[DFT-r2SCAN] ZrSe2 (Fd-3m): net magnetic moment μ = 0.00 μ_B/atom